Calculations on a neutral V(Pt) center in monoclinic PtAuBi6 in #12 (periodic cell with 32 atoms) with r2SCAN+SOC yield a density of states within about 0.4 eV of the Fermi level of 0.462 states/eV per atom.
With r2SCAN+SOC, we obtain for a neutral V(P) center (next to 3 Pt) in hexagonal La2PtPdP2 in #187 (periodic cell with 24 atoms) a density of states within about 0.4 eV of the Fermi level of 0.371 states/eV per atom.
Calculations on Mo substituting for Zr in Sr2ZrAlO6 in Fm-3m (1 in 4) with PBEsol yield a density of states within about 0.4 eV of the Fermi level of 0.343 states/eV per atom.
With r2SCAN+SOC, we obtain for a neutral V(Sc) center in cubic Sc2IrCu in #225 (periodic cell with 32 atoms) a density of states within about 0.4 eV of the Fermi level of 0.552 states/eV per atom.
Calculations on tetragonal Y2RhPd in #123 with r²SCAN yield a density of states within about 0.4 eV of the Fermi level of 0.536 states/eV per atom.
Calculations on IrCuAl2 in Fm-3m with optB88-vdW yield a density of states within about 0.4 eV of the Fermi level of 0.374 states/eV per atom.
With rVV10, we obtain for Hf substituting for Zr in ZrTiN in Pmmn (25% Hf) a density of states within about 0.4 eV of the Fermi level of 0.700 states/eV per atom.
Calculations on rhombohedral LaW17C18 in #160 with HISS yield a density of states within about 0.4 eV of the Fermi level of 0.241 states/eV per atom.
With r2SCAN+rVV10, we obtain for a Cd(Sn) center in orthorhombic ZrAgZnSn in #47 (sublattice concentration 1/8) a density of states within about 0.4 eV of the Fermi level of 0.373 states/eV per atom.
Calculations on a P(N) center in epsilon-Ni3N (25% P substitution) with r²SCAN yield a density of states within about 0.4 eV of the Fermi level of 0.625 states/eV per atom.
With r2SCAN-L, we obtain for orthorhombic Sr2Ca2FePtO8 in #38 a density of states within about 0.4 eV of the Fermi level of 0.204 states/eV per atom, a spin polarisation near the Fermi level of -1.25 % and a largest spin moment on one atom of 3.044 μB.
Calculations on tetragonal Sc2ZnAl in #123 with PBEsol yield a density of states within about 0.4 eV of the Fermi level of 0.633 states/eV per atom.
Calculations on a neutral V(Ga) center in orthorhombic BaGa2Ge2 in #63 (periodic cell with 30 atoms) with HSE06 yield a density of states within about 0.4 eV of the Fermi level of 0.208 states/eV per atom.
Calculations on monoclinic HfZr3Pd4Ge4 in #8 with HSE06 yield a density of states within about 0.4 eV of the Fermi level of 0.211 states/eV per atom.
Calculations on TiPdZn2 in F-43m with HSE06 yield a density of states within about 0.4 eV of the Fermi level of 0.382 states/eV per atom.
Calculations on a neutral V(Sr) center in cubic SrAuBi in #216 (periodic cell with 24 atoms) with PBEsol yield a density of states within about 0.4 eV of the Fermi level of 0.377 states/eV per atom.
With WC, we obtain for a F(N) center in hexagonal Co3N in #182 (sublattice concentration 1/6) a density of states within about 0.4 eV of the Fermi level of 1.242 states/eV per atom, a spin polarisation near the Fermi level of -55.64 %, a net spin moment of the cell of 19.86 μB and a largest spin moment on one atom of 1.538 μB.
With LDA, we obtain for a neutral Mg(i) center in tetragonal Mg2Rh2Zn in #127 (periodic cell with 40 atoms) a density of states within about 0.4 eV of the Fermi level of 0.387 states/eV per atom.
Calculations on a neutral Ru vacancy (next to 4 Al, 3 Ta and 1 Ti) in Ti2TaRu6Al3 in P-3m1 (36-atom cell) with SCAN+rVV10 yield a density of states within about 0.4 eV of the Fermi level of 0.599 states/eV per atom.
Calculations on orthorhombic Mo7WCr in #42 with r2SCAN+rVV10 yield a density of states within about 0.4 eV of the Fermi level of 0.602 states/eV per atom and an energy of mixing from Mo8Cr and W8Cr in the I4/mmm structure of -0.525 meV/atom.
With WC, we obtain for Pd substituting for Cu (13-fold site) in Ni2Cu7 in P-62m (14.3% Pd) a density of states within about 0.4 eV of the Fermi level of 0.768 states/eV per atom.
Calculations on a neutral Se(Pt) center in trigonal SnPtSe4 in #164 (periodic cell with 24 atoms) with optB88-vdW yield a density of states within about 0.4 eV of the Fermi level of 0.238 states/eV per atom.
With r²SCAN, we obtain for a neutral P(As) center in hexagonal Zr2NiAsP in #194 (periodic cell with 30 atoms) a density of states within about 0.4 eV of the Fermi level of 0.261 states/eV per atom.
With BEEF-vdW, we obtain for trigonal TiPd7Cu4 in #164 a density of states within about 0.4 eV of the Fermi level of 0.676 states/eV per atom.
With r²SCAN, we obtain for an Au(Pd) center in monoclinic MgRh2PdB in #10 (sublattice concentration 1/6) a density of states within about 0.4 eV of the Fermi level of 0.702 states/eV per atom.
Calculations on Sn substituting for S in 1T-VS2 in P-3m1 (1 in 18) with LDA yield a density of states within about 0.4 eV of the Fermi level of 0.746 states/eV per atom, a spin polarisation near the Fermi level of 0.31 %, a net spin moment of the cell of 4.417 μB and a largest spin moment on one atom of 1.141 μB.
Calculations on monoclinic HfAu6In in #12 with r²SCAN yield a density of states within about 0.4 eV of the Fermi level of 0.244 states/eV per atom.
Calculations on a neutral C(i) center in orthorhombic Zr3B4 in #71 (periodic cell with 35 atoms) with rev-vdW-DF2 yield a density of states within about 0.4 eV of the Fermi level of 0.345 states/eV per atom.
Calculations on an Y(Ca) center (site 3 of 5) in tetragonal SrCa11 in #123 (sublattice concentration 1/22) with r²SCAN yield a density of states within about 0.4 eV of the Fermi level of 1.123 states/eV per atom.
Calculations on trigonal Ta4NbCN4 in #156 with vdW-DF-cx yield a density of states within about 0.4 eV of the Fermi level of 0.321 states/eV per atom.
Calculations on a Cr(Ta) center (site 1 of 2) in 6R-TaSe2 (sublattice concentration 1/8) with r2SCAN+rVV10 (remark: doubtful: the cells may differ in a second way, such as a distortion that only some of them made, so their differences needn't come from the stated change) yield a density of states within about 0.4 eV of the Fermi level of 0.438 states/eV per atom.
Calculations on a Cl(O) center (site 1 of 6) in 9M-BaIrO3 (sublattice concentration 1/18) with GAM yield a density of states within about 0.4 eV of the Fermi level of 0.465 states/eV per atom, a spin polarisation near the Fermi level of -13.83 %, a net spin moment of the cell of 2.107 μB and a largest spin moment on one atom of 0.500 μB.